[GW (G₀W₀@PBE)] InGaAlP3 [P3m1], +1.6% uniaxial strain along [0001]: calculated band gap = 1.80 eV